Simulation summary

Compound, Space group, System, Functional, Result
monoclinic Bi₃WO₇, C2, -, r²SCAN+U, total magnetic moment per atom 0.00 μB per atom
Cd2BeO3, Cmc21, -, HSE06, total magnetic moment per atom 0.00 μB per atom
orthorhombic CaRuO₄, Pbcn, -, r²SCAN, "computed smallest direct band-gap energy Eg,dir 0.88 eV"
α-NiS, P63/mmc, -, HSE06, "computed smallest direct band-gap energy Eg,dir 2.54 eV"
monoclinic Fe₁₁Ti₄O₂₀, C2/c, -, r²SCAN+U, net magnetization 0.12 T; energetic preference for ferromagnetism over the lowest-lying alternative ordering -63 meV per magnetic atom
orthorhombic Sr₂Zn₂SiN₄, Pnma, -, r²SCAN, formation energy per atom -0.82 eV per atom
hexagonal Zr₂TeBr₂, P6₃/mmc, -, r²SCAN+D4, formation energy per atom -1.31 eV per atom
orthorhombic CoAlB, Pmmm, -, r²SCAN, largest atom-resolved magnetic moment 1.25 μ_B; net magnetization 0.19 T; modulus of the electron spin polarization P(EF) 25 %; energetic preference for ferromagnetism over the lowest-lying alternative ordering -16 meV per magnetic atom
antiperovskite La₃AlC, -, -, SCAN, crystal density 5.37 g/cc; electronic density of states at the Fermi level N(EF) 0.63 per eV per atom
tetragonal Ca₂NiN₂, I4/mmm, -, r²SCAN, bulk modulus 93 GPa
Mg4Mn3Ga3, P63/mmc, -, r²SCAN, crystal density 4.49 g/cc; energy above the convex hull of competing phases -1 meV/atom; atomisation energy per atom 2.67 eV per atom; electronic density of states at the Fermi level N(EF) 0.42 per eV per atom
tetragonal VNiSb, I4/mmm, -, r²SCAN, shear modulus 49 GPa; Young's modulus E 130 GPa
Sr3Fe2O5F2, I4/mmm, -, HSE06, "computed smallest direct band-gap energy Eg,dir 3.69 eV"
hexagonal La₃Pt₂Au₃Bi (112̄1) surface, P6̄2m, alternative slab cut, PBEsol, surface formation energy 0.90 J m-2
CsSrI3, Cmcm, -, AFQMC on cohesion (against r²SCAN), auxiliary-field quantum Monte Carlo correction to the cohesive energy 0.09 eV per atom
orthorhombic CoAgSnGe₂, Pmmn, -, r²SCAN, crystal density 8.06 g/cc; atomisation energy per atom 3.65 eV per atom; electronic density of states at the Fermi level N(EF) 0.384 per eV per atom